Computed values

O_N (next to 1 In, 2 Sc and 3 Y) in Y₂ScInN₄ [I4̄m2] (site fraction 1/16) was studied in r²SCAN (remark: doubtful: it includes the strain energy of another functional's geometry), where its substitution energy equals -2.65 eV.
Sn_Al (site 2 of 4) in Al₄Se₃S [P3m1] (site fraction 1/16) was studied in PBE+D3(BJ) (remark: doubtful), where its substitution energy equals 1.60 eV.
P_Ge in zincblende GeC (site fraction 1/16) was studied in PET-OMat-S (machine-learned potential), where its substitution energy equals -0.16 eV.
S_As (next to 3 Al and 1 Ga) in Ga₃Al₂P₃As₂ [Cm] (site fraction 1/6) was studied in PET-MAD-S 1.6 (machine-learned potential), where its substitution energy equals -0.65 eV.
Within PET-MAD-S 1.6 (machine-learned potential), Ag_Pt in Ti₂PtNiSi₂ [Pmn2₁] (site fraction 1/4) is found to have a substitution energy of 2.60 eV.
Al_Ge in A15 Nb₃Ge [Pm3̄n] (site fraction 1/8) was studied in PET-MAD-S 1.6 (machine-learned potential), where its substitution energy equals 0.34 eV.
Ge_N (site 2 of 4) in YScAl₄N₆ [Cm] (site fraction 1/18) was studied in MACE-MPA-0 (machine-learned potential), where its substitution energy equals 6.14 eV.
Within PET-OMat-S (machine-learned potential), Ga substituting for Si in Cd2GeSiO6 [R3] (1 in 4) is found to have a substitution energy of 3.29 eV.
Within MACE-MPA-0 (machine-learned potential), Si_Sb in Cu₃SbSe₄ [I4̄2m] (site fraction 1/4) is found to have a substitution energy of -0.80 eV.
Within DFT-LDA, W substituting for Hf in C15 HfZn2 [Fd-3m] (1 in 8) (remark: doubtful: it includes the strain energy of another functional's geometry) is found to have a substitution energy of 0.77 eV.
Within GGA-PBE, F_O (site 1 of 2) in SnSiO₄ [C222₁] (site fraction 1/16) is found to have a substitution energy of -0.09 eV.
Within PET-OMat-S+D3(BJ) (machine-learned potential), Al substituting for Ga (site 2 of 2) in InGaSe2 [P3m1] (1 in 8) is found to have a substitution energy of -0.23 eV.